First-principles data

According to r2SCAN+D3(BJ)-ATM, an antimony-on-bismuth substitution (SbBi) (site 6 of 8) in Bi<sub>8</sub>TeSe<sub>3</sub> (P3m1) (substitution level 1/32) has a D(E) averaged from about 0.4 eV below to about 0.4 eV above E<sub>F</sub> of 0.410 states/eV per atom. According to LDA, a palladium-on-platinum substitution (PdPt) (9-fold site) in Al<sub>3</sub>Pt<sub>2</sub>Nb (Pmc2<sub>1</sub>) (x_Pd = 25%) has a D(E) averaged from about 0.4 eV below to about 0.4 eV above E<sub>F</sub> of 0.469 states/eV per atom. At the PBE level, a neutral copper antisite on the tantalum site (CuTa) in CuTa (R-3m) (32-atom simulation cell) shows a D(E) averaged from about 0.4 eV below to about 0.4 eV above E<sub>F</sub> of 0.732 states/eV per atom. At the LDA (VWN) level, an aluminum-on-silicon substitution (AlSi) in NiSi (Pmmn) (x_Al = 25%) shows a D(E) averaged from about 0.4 eV below to about 0.4 eV above E<sub>F</sub> of 0.214 states/eV per atom. At the PBE level, a neutral Zr-on-Hf antisite (site 2 of 2) in Hf2ZrTiSi8 (Pm) (24-atom cell) shows a D(E) averaged from about 0.4 eV below to about 0.4 eV above E<sub>F</sub> of 0.250 states/eV per atom. At the PBE level, Li substituting for Ga in Ga2Al3 (C2/m) (1 in 12) (remark: doubtful) shows a D(E) averaged from about 0.4 eV below to about 0.4 eV above E<sub>F</sub> of 0.374 states/eV per atom. At the PBE+D3(BJ) level, MoW<sub>2</sub>TaSe<sub>8</sub> (Pmm2) shows a D(E) averaged from about 0.4 eV below to about 0.4 eV above E<sub>F</sub> of 0.259 states/eV per atom. According to BLYP, a neutral molybdenum antisite on the tungsten site (MoW) (next to 3 Mo, 1 Ta and 4 W) in MoW<sub>6</sub>Ta (R-3m) (32-atom simulation cell) has a D(E) averaged from about 0.4 eV below to about 0.4 eV above E<sub>F</sub> of 0.433 states/eV per atom. According to AM05, a neutral missing tin atom (VSn) in Li<sub>4</sub>Au<sub>2</sub>SiSn (R3m) (32-atom simulation cell) has a D(E) averaged from about 0.4 eV below to about 0.4 eV above E<sub>F</sub> of 0.271 states/eV per atom. According to PBEsol, Nb<sub>3</sub>TaC<sub>4</sub> (Pm-3m) (remark: doubtful) has a D(E) averaged from about 0.4 eV below to about 0.4 eV above E<sub>F</sub> of 0.351 states/eV per atom. According to WC, Si3GeC2 (Pm) has a D(E) averaged from about 0.4 eV below to about 0.4 eV above E<sub>F</sub> of 0.110 states/eV per atom. According to LAK, NbTaC<sub>2</sub> (P-6m2) has a D(E) averaged from about 0.4 eV below to about 0.4 eV above E<sub>F</sub> of 0.393 states/eV per atom. According to r2SCAN, a neutral iron antisite on the nickel site (FeNi) in NiCo<sub>2</sub>Fe<sub>3</sub> (P4/mmm) (24-atom simulation cell) has a D(E) averaged from about 0.4 eV below to about 0.4 eV above E<sub>F</sub> of 0.653 states/eV per atom, a degree of spin polarisation around E<sub>F</sub> of -59.33 %, a net μ<sub>spin</sub> per cell of 54.29 μB and a maximum atom-resolved spin moment of 2.971 μB. At the r2SCAN level, a cadmium-on-aluminum substitution (CdAl) in Al<sub>2</sub>Ni (P-3m1) (x_Cd = 25%) shows a D(E) averaged from about 0.4 eV below to about 0.4 eV above E<sub>F</sub> of 0.449 states/eV per atom. According to WC, Hf substituting for Zr in ZrTiN2 (P4/mmm) (25% Hf) has a D(E) averaged from about 0.4 eV below to about 0.4 eV above E<sub>F</sub> of 0.420 states/eV per atom. According to PBEsol, the neutral hydrogen interstitial (H<sub>i</sub>) in orthorhombic CrB (24-atom simulation cell) has a D(E) averaged from about 0.4 eV below to about 0.4 eV above E<sub>F</sub> of 0.655 states/eV per atom. According to PBE, Ga<sub>3</sub>AsSb<sub>2</sub> (P3m1) (remark: doubtful) has a D(E) averaged from about 0.4 eV below to about 0.4 eV above E<sub>F</sub> of 0.058 states/eV per atom. According to LDA, an arsenic-on-silicon substitution (AsSi) (site 7 of 7) in Sn<sub>3</sub>Si<sub>7</sub> (R3m) (x_As = 14.3%) has a D(E) averaged from about 0.4 eV below to about 0.4 eV above E<sub>F</sub> of 0.142 states/eV per atom. According to PBEsol, a neutral Ge-on-Si antisite in Si4GeC3 (P-43m) (32-atom cell) (remark: doubtful) has a D(E) averaged from about 0.4 eV below to about 0.4 eV above E<sub>F</sub> of 0.116 states/eV per atom. According to r2SCAN, a neutral Ta vacancy in AlB2-type TaB2 (P6/mmm) (24-atom cell) has a D(E) averaged from about 0.4 eV below to about 0.4 eV above E<sub>F</sub> of 0.212 states/eV per atom. According to PBE, the neutral carbon self-interstitial (C<sub>i</sub>) in Ti<sub>4</sub>CN<sub>3</sub> (P4/mmm) (32-atom simulation cell) has a D(E) averaged from about 0.4 eV below to about 0.4 eV above E<sub>F</sub> of 0.334 states/eV per atom. According to PBE, a neutral silver antisite on the aluminum site (AgAl) (next to 4 Ag and 8 Al) in Al<sub>3</sub>Ag (Cmmm) (32-atom simulation cell) has a D(E) averaged from about 0.4 eV below to about 0.4 eV above E<sub>F</sub> of 0.353 states/eV per atom. According to PBE, Ni<sub>5</sub>Co<sub>3</sub>Ge<sub>5</sub>Si<sub>3</sub> (Pm) has a D(E) averaged from about 0.4 eV below to about 0.4 eV above E<sub>F</sub> of 0.379 states/eV per atom. At the LDA level, shandite-type Co3Pb2S2 (R-3m) shows a D(E) averaged from about 0.4 eV below to about 0.4 eV above E<sub>F</sub> of 0.888 states/eV per atom, a maximum atom-resolved spin moment of 0.000 μB and a degree of spin polarisation around E<sub>F</sub> of 5.15 %. At the r2SCAN level, Sc4AlRu3 (Im-3m) shows a D(E) averaged from about 0.4 eV below to about 0.4 eV above E<sub>F</sub> of 0.588 states/eV per atom, an isotropic shear modulus μ (Hill approximation) of 61.07 GPa, a polycrystalline Young's modulus (Hill) of 159.1 GPa, an energy of mixing ΔE<sub>mix</sub> (reference states: ScRu and ScAl, both in space group Pm-3m) of -23.42 meV per atom, a Poisson's ratio (Voigt–Reuss–Hill average) of 0.302 and a longitudinal wave speed c<sub>L</sub> in a polycrystal of 5.873 km s⁻¹. At the optB88-vdW level, a tin-on-antimony substitution (SnSb) (13-fold site) in Ag<sub>3</sub>Co<sub>3</sub>Sb<sub>2</sub> (P4mm) (x_Sn = 12.5%) shows a D(E) averaged from about 0.4 eV below to about 0.4 eV above E<sub>F</sub> of 0.912 states/eV per atom, a degree of spin polarisation around E<sub>F</sub> of -38.24 %, a net μ<sub>spin</sub> per cell of 13.39 μB and a maximum atom-resolved spin moment of 1.442 μB. At the PW91 level, a neutral C interstitial in fcc Ir (Fm-3m) (27-atom cell) shows a D(E) averaged from about 0.4 eV below to about 0.4 eV above E<sub>F</sub> of 0.902 states/eV per atom. According to RPBE, NiSi<sub>2</sub> (Fm-3m) (remark: doubtful) has a D(E) averaged from about 0.4 eV below to about 0.4 eV above E<sub>F</sub> of 0.273 states/eV per atom. According to WC, a nitrogen-on-carbon substitution (NC) (next to 3 Si and 1 Ta) in TaSiC<sub>2</sub> (P3m1) (25% N-doped, at a (0001) biaxial strain of +4.5% (ordered structure's axes)) has a D(E) averaged from about 0.4 eV below to about 0.4 eV above E<sub>F</sub> of 0.439 states/eV per atom. At the PBEsol+SOC level, a 2D form of MoTaSe<sub>4</sub> (remark: doubtful) shows a D(E) averaged from about 0.4 eV below to about 0.4 eV above E<sub>F</sub> of 0.508 states/eV per atom. At the PBEsol level, MoTiN<sub>2</sub> (P-6m2) shows a D(E) averaged from about 0.4 eV below to about 0.4 eV above E<sub>F</sub> of 0.507 states/eV per atom. At the revPBE level, Pd (Fm-3m) (remark: doubtful) shows a D(E) averaged from about 0.4 eV below to about 0.4 eV above E<sub>F</sub> of 1.701 states/eV per atom.